Simulation summary

Calculations on ZrSn2S2Se4 in P3m1 (ε_[0001] = +2.4%, uniaxial) with MACE-MPA-0+D3(BJ) (machine-learned potential) yield a volume of 24.9 Å³ per atom.
Calculations on Rb3GaH6 in Fm-3m with PET-OMat-S (machine-learned potential) yield a shear modulus (Hill average) of 10.58 GPa, a Young's modulus (Hill average) of 27.36 GPa, an elastic constant C11 of 40.17 GPa, an elastic constant C12 of 13.02 GPa, an elastic constant C44 of 8.95 GPa and a Poisson's ratio (Hill average) of 0.293.
Calculations on KRbRuO2Cl4 in I-4m2 with B3LYP yield a calculated band gap of 3.44 eV.
With HSE06, we obtain for CsCl-type PdLi in Pm-3m (remark: without LO-TO splitting) a highest zone-center phonon of 362 cm⁻¹.